Simulation summary

When HF/GaN(0001) with NH2 and NH3 on the top-layer Ga atoms in a 3:1 ratio (associative (non-dissociative) adsorption at 0.95 nm⁻²) is calculated with r2SCAN+rVV10 (remark: the slab has an unscreened polarization field; at best metastable, as a reacted form is lower in r2SCAN+rVV10), the deformation energy of the substrate is 0.37 eV, the distortion energy of the adsorbate, E_dist,ads is 0.44 eV, the adsorbate-surface interaction energy relative to the deformed fragments is -1.34 eV, the nonlocal dispersion contribution to the adsorption energy is -0.07 eV, the change in vibrational zero-point energy (ZPE) due to adsorption is 0.04 eV and the highest harmonic wavenumber of the adsorbate is 1704 cm^-1.
We ran r2SCAN+rVV10 on benzaldehyde adsorbed on bare TiN(100) (associative (non-dissociative) adsorption at 0.86 nm⁻²) and found that its deformation energy of the substrate is 1.17 eV, its distortion energy of the adsorbate, E_dist,ads is 1.00 eV, its adsorbate-surface interaction energy relative to the deformed fragments is -4.48 eV and its nonlocal dispersion contribution to the adsorption energy is -0.67 eV.
When HF on AlN(10-10) with every surface Al bonded to one F and every surface N bonded to one H (associative (non-dissociative) adsorption at 1.08 nm⁻²) is calculated with r2SCAN+rVV10, the deformation energy of the substrate is 0.06 eV, the distortion energy of the adsorbate, E_dist,ads is 0.01 eV, the adsorbate-surface interaction energy relative to the deformed fragments is -0.63 eV, the nonlocal dispersion contribution to the adsorption energy is -0.08 eV, the change in vibrational zero-point energy (ZPE) due to adsorption is 0.07 eV and the highest harmonic wavenumber of the adsorbate is 3757 cm^-1.
We ran r2SCAN+rVV10 on AuMe3(PMe3) adsorbed on hydroxylated α-Al2O3(0001), with 15.3 bridging OH per nm² (associative (non-dissociative) adsorption at 0.73 nm⁻²) and found that its deformation energy of the substrate is 0.08 eV, its distortion energy of the adsorbate, E_dist,ads is 0.04 eV, its adsorbate-surface interaction energy relative to the deformed fragments is -1.19 eV and its nonlocal dispersion contribution to the adsorption energy is -0.60 eV.
When butanal adsorbed on dried amorphous SiO2, with strained, exposed Si and 1.4 free OH per nm² (associative (non-dissociative) adsorption at 0.69 nm⁻²) is calculated with r2SCAN+rVV10 (remark: one small patch, and a learned potential made the glass; the surface is metastable, as it has a lower form; at best metastable, as a reacted form is lower in r2SCAN+rVV10), the deformation energy of the substrate is 0.88 eV, the distortion energy of the adsorbate, E_dist,ads is 0.16 eV, the adsorbate-surface interaction energy relative to the deformed fragments is -2.34 eV and the nonlocal dispersion contribution to the adsorption energy is -0.29 eV.
When HfCp(NMe2)3 adsorbed on Si(110), with one H on each top Si atom (associative (non-dissociative) adsorption at 0.80 nm⁻²) is calculated with r2SCAN+rVV10, the deformation energy of the substrate is 0.01 eV, the distortion energy of the adsorbate, E_dist,ads is 0.04 eV, the adsorbate-surface interaction energy relative to the deformed fragments is -0.62 eV and the nonlocal dispersion contribution to the adsorption energy is -0.50 eV.
We ran r2SCAN+rVV10 on Hf(NEt2)4 adsorbed on bare β-Mo2N(001) (associative (non-dissociative) adsorption at 0.69 nm⁻²) (remark: the surface is metastable, as it has a lower form) and found that its deformation energy of the substrate is 0.85 eV, its distortion energy of the adsorbate, E_dist,ads is 3.41 eV, its adsorbate-surface interaction energy relative to the deformed fragments is -7.43 eV and its nonlocal dispersion contribution to the adsorption energy is -1.94 eV.
When SiH(NMe2)3 adsorbed on fluorinated wurtzite ZnO(10-10), with 11.9 F per nm² (associative (non-dissociative) adsorption at 0.75 nm⁻²) is calculated with r2SCAN+rVV10 (remark: the surface is metastable, as it has a lower form; a bond of the surface opens), the deformation energy of the substrate is 0.85 eV, the distortion energy of the adsorbate, E_dist,ads is 0.50 eV, the adsorbate-surface interaction energy relative to the deformed fragments is -2.94 eV and the nonlocal dispersion contribution to the adsorption energy is -0.54 eV.
We ran r2SCAN+rVV10 on S adatom on a bare Cu(111) slab (1.14/nm² coverage) and found that its deformation energy of the substrate is 0.11 eV, its adsorbate-surface interaction energy relative to the deformed fragments is -4.84 eV, its nonlocal dispersion contribution to the adsorption energy is -0.18 eV, its change in vibrational zero-point energy (ZPE) due to adsorption is 0.04 eV and its highest harmonic wavenumber of the adsorbate is 376 cm^-1.
When CF2 on the clean bixbyite Y2O3(111) surface (associative (non-dissociative) adsorption at 0.52 nm⁻²) is calculated with r2SCAN+rVV10 (remark: at best metastable, as a reacted form is lower in r2SCAN+rVV10), the deformation energy of the substrate is 0.80 eV, the distortion energy of the adsorbate, E_dist,ads is 0.97 eV, the adsorbate-surface interaction energy relative to the deformed fragments is -4.11 eV, the nonlocal dispersion contribution to the adsorption energy is -0.20 eV, the change in vibrational zero-point energy (ZPE) due to adsorption is 0.07 eV and the highest harmonic wavenumber of the adsorbate is 1112 cm^-1.
We ran r2SCAN+rVV10 on CH4 adsorbed on the clean β-Si3N4(0001) surface (associative (non-dissociative) adsorption at 0.67 nm⁻²) (remark: the surface is metastable, as it has a lower form; at best metastable, as a reacted form is lower in r2SCAN+rVV10) and found that its deformation energy of the substrate is 0.14 eV, its distortion energy of the adsorbate, E_dist,ads is 0.16 eV, its adsorbate-surface interaction energy relative to the deformed fragments is -0.70 eV, its nonlocal dispersion contribution to the adsorption energy is -0.15 eV, its change in vibrational zero-point energy (ZPE) due to adsorption is 0.05 eV and its highest harmonic wavenumber of the adsorbate is 3180 cm^-1.
We ran r2SCAN+rVV10 on SF4 adsorbed on the clean Ru(0001) surface (associative (non-dissociative) adsorption at 0.99 nm⁻²) (remark: at best metastable, as a reacted form is lower in r2SCAN+rVV10) and found that its deformation energy of the substrate is 0.07 eV, its distortion energy of the adsorbate, E_dist,ads is 1.05 eV, its adsorbate-surface interaction energy relative to the deformed fragments is -2.80 eV, its nonlocal dispersion contribution to the adsorption energy is -0.42 eV, its change in vibrational zero-point energy (ZPE) due to adsorption is -0.03 eV and its highest harmonic wavenumber of the adsorbate is 675 cm^-1.
We ran r2SCAN+rVV10 on MeOH adsorbed on fluorinated monoclinic HfO2(-111), with 18.3 F per nm² (associative (non-dissociative) adsorption at 0.76 nm⁻²) (remark: the surface is metastable, as it has a lower form; a bond of the surface opens) and found that its deformation energy of the substrate is 0.64 eV, its distortion energy of the adsorbate, E_dist,ads is 0.05 eV, its adsorbate-surface interaction energy relative to the deformed fragments is -2.03 eV, its nonlocal dispersion contribution to the adsorption energy is -0.24 eV, its change in vibrational zero-point energy (ZPE) due to adsorption is 0.10 eV and its highest harmonic wavenumber of the adsorbate is 3398 cm^-1.
When AlMe2Cl adsorbed on InP(100)-(2×2), ending in P dimers with one H each (coverage 0.72 per nm², intact) is calculated with r2SCAN+rVV10 (remark: at best metastable, as a reacted form is lower in r2SCAN+rVV10), the deformation energy of the substrate is 0.17 eV, the distortion energy of the adsorbate, E_dist,ads is 0.44 eV, the adsorbate-surface interaction energy relative to the deformed fragments is -2.02 eV and the nonlocal dispersion contribution to the adsorption energy is -0.33 eV.
We ran r2SCAN+rVV10 on Hf(NMe2)4 adsorbed on bare cubic TaN(100), distorted (associative (non-dissociative) adsorption at 0.65 nm⁻²) (remark: the thin slab distorts; the surface is metastable, as it has a lower form) and found that its deformation energy of the substrate is 0.91 eV, its distortion energy of the adsorbate, E_dist,ads is 2.63 eV, its adsorbate-surface interaction energy relative to the deformed fragments is -7.56 eV and its nonlocal dispersion contribution to the adsorption energy is -1.33 eV.
We ran r2SCAN+rVV10 on HfCp(NMe2)3 adsorbed on bare Si0.5Ge0.5(100), with buckled dimers (p(2×2)) (associative (non-dissociative) adsorption at 0.82 nm⁻²) (remark: partly dissociated, with a bond stretched by over 18%; one random arrangement of the alloy; at best metastable, as a reacted form is lower in r2SCAN+rVV10) and found that its deformation energy of the substrate is 0.59 eV, its distortion energy of the adsorbate, E_dist,ads is 1.96 eV, its adsorbate-surface interaction energy relative to the deformed fragments is -4.75 eV and its nonlocal dispersion contribution to the adsorption energy is -0.84 eV.
When ClF3 on unpassivated amorphous InGaZnO4 (associative (non-dissociative) adsorption at 0.86 nm⁻²) is calculated with r2SCAN+rVV10 (remark: partly dissociated, with a bond stretched by over 18%; one small patch, and a learned potential made the glass; at best metastable, as a reacted form is lower in r2SCAN+rVV10), the deformation energy of the substrate is 0.53 eV, the distortion energy of the adsorbate, E_dist,ads is 0.75 eV, the adsorbate-surface interaction energy relative to the deformed fragments is -2.58 eV, the nonlocal dispersion contribution to the adsorption energy is -0.25 eV, the change in vibrational zero-point energy (ZPE) due to adsorption is 0.02 eV and the highest harmonic wavenumber of the adsorbate is 640 cm^-1.
When MoCl5 on an initially clean (010) face of NiSi, orthorhombic Pnma cell, shortest axis b (associative (non-dissociative) adsorption at 0.89 nm⁻²) is calculated with r2SCAN+rVV10 (remark: partly dissociated, with a bond stretched by over 18%; the thin slab distorts; the surface is metastable, as it has a lower form; at best metastable, as a reacted form is lower in r2SCAN+rVV10), the deformation energy of the substrate is 0.39 eV, the distortion energy of the adsorbate, E_dist,ads is 3.40 eV, the adsorbate-surface interaction energy relative to the deformed fragments is -8.37 eV, the nonlocal dispersion contribution to the adsorption energy is -0.75 eV, the change in vibrational zero-point energy (ZPE) due to adsorption is 0.02 eV and the highest harmonic wavenumber of the adsorbate is 394 cm^-1.
When SiH2(NHtBu)2 adsorbed on bare W(110) (associative (non-dissociative) adsorption at 0.67 nm⁻²) is calculated with r2SCAN+rVV10, the deformation energy of the substrate is 0.33 eV, the distortion energy of the adsorbate, E_dist,ads is 2.31 eV, the adsorbate-surface interaction energy relative to the deformed fragments is -6.68 eV and the nonlocal dispersion contribution to the adsorption energy is -1.03 eV.
When F adatom on a bare Au(111) slab (0.86/nm² coverage) is calculated with r2SCAN+rVV10 (remark: the real surface's reconstruction is left out), the deformation energy of the substrate is 0.22 eV, the adsorbate-surface interaction energy relative to the deformed fragments is -3.18 eV, the nonlocal dispersion contribution to the adsorption energy is -0.11 eV, the change in vibrational zero-point energy (ZPE) due to adsorption is 0.03 eV and the highest harmonic wavenumber of the adsorbate is 268 cm^-1.
When SiCl2 adsorbed on bare Ge(100), with buckled dimers (p(2×2)) (coverage 0.78 per nm², intact) is calculated with r2SCAN+rVV10, the deformation energy of the substrate is 0.87 eV, the distortion energy of the adsorbate, E_dist,ads is 0.03 eV, the adsorbate-surface interaction energy relative to the deformed fragments is -3.16 eV, the nonlocal dispersion contribution to the adsorption energy is -0.27 eV, the change in vibrational zero-point energy (ZPE) due to adsorption is 0.05 eV and the highest harmonic wavenumber of the adsorbate is 539 cm^-1.
When AsH3 adsorbed on the clean Ir(111) surface (associative (non-dissociative) adsorption at 0.98 nm⁻²) is calculated with r2SCAN+rVV10 (remark: at best metastable, as a reacted form is lower in r2SCAN+rVV10), the deformation energy of the substrate is 0.10 eV, the distortion energy of the adsorbate, E_dist,ads is 0.13 eV, the adsorbate-surface interaction energy relative to the deformed fragments is -1.83 eV, the nonlocal dispersion contribution to the adsorption energy is -0.29 eV, the change in vibrational zero-point energy (ZPE) due to adsorption is 0.08 eV and the highest harmonic wavenumber of the adsorbate is 2235 cm^-1.
When CoCp(CO)2 adsorbed on bare Ti(0001) (coverage 0.84 per nm², intact) is calculated with r2SCAN+rVV10 (remark: partly dissociated, with a bond stretched by over 18%; may include a change of the slab's magnetic state; the slab's magnetism is unchecked; the slab's magnetism is probably much exaggerated), the deformation energy of the substrate is 1.01 eV, the distortion energy of the adsorbate, E_dist,ads is 10.24 eV, the adsorbate-surface interaction energy relative to the deformed fragments is -18.97 eV and the nonlocal dispersion contribution to the adsorption energy is -0.84 eV.
When atomic S on bare m-ZrO2 (-111) (0.75/nm² coverage) is calculated with r2SCAN+rVV10, the deformation energy of the substrate is 0.65 eV, the adsorbate-surface interaction energy relative to the deformed fragments is -3.38 eV, the nonlocal dispersion contribution to the adsorption energy is -0.18 eV, the change in vibrational zero-point energy (ZPE) due to adsorption is 0.05 eV and the highest harmonic wavenumber of the adsorbate is 754 cm^-1.
We ran r2SCAN+rVV10 on W(NtBu)2(NMe2)2 adsorbed on 4H-SiC(0001), with one OH on each top Si atom (associative (non-dissociative) adsorption at 0.56 nm⁻²) (remark: an idealized termination) and found that its deformation energy of the substrate is 0.01 eV, its distortion energy of the adsorbate, E_dist,ads is 0.02 eV, its adsorbate-surface interaction energy relative to the deformed fragments is -0.84 eV and its nonlocal dispersion contribution to the adsorption energy is -0.66 eV.
We ran r2SCAN+rVV10 on Pt(MeCp)Me3 adsorbed on a free monolayer of MoS2 (associative (non-dissociative) adsorption at 0.72 nm⁻²) and found that its deformation energy of the substrate is 0.00 eV, its distortion energy of the adsorbate, E_dist,ads is 0.01 eV, its adsorbate-surface interaction energy relative to the deformed fragments is -0.56 eV and its nonlocal dispersion contribution to the adsorption energy is -0.47 eV.
We ran r2SCAN+rVV10 on CF2/r-TiO2(110) (clean) (associative (non-dissociative) adsorption at 0.87 nm⁻²) and found that its deformation energy of the substrate is 1.97 eV, its distortion energy of the adsorbate, E_dist,ads is 0.15 eV, its adsorbate-surface interaction energy relative to the deformed fragments is -3.78 eV, its nonlocal dispersion contribution to the adsorption energy is -0.24 eV, its change in vibrational zero-point energy (ZPE) due to adsorption is 0.11 eV and its highest harmonic wavenumber of the adsorbate is 1054 cm^-1.
When H2O2 adsorbed on the clean NiAl(110) surface (associative (non-dissociative) adsorption at 1.08 nm⁻²) is calculated with r2SCAN+rVV10 (remark: at best metastable, as a reacted form is lower in r2SCAN+rVV10), the deformation energy of the substrate is 0.04 eV, the distortion energy of the adsorbate, E_dist,ads is 0.04 eV, the adsorbate-surface interaction energy relative to the deformed fragments is -0.84 eV, the nonlocal dispersion contribution to the adsorption energy is -0.16 eV, the change in vibrational zero-point energy (ZPE) due to adsorption is 0.01 eV and the highest harmonic wavenumber of the adsorbate is 3555 cm^-1.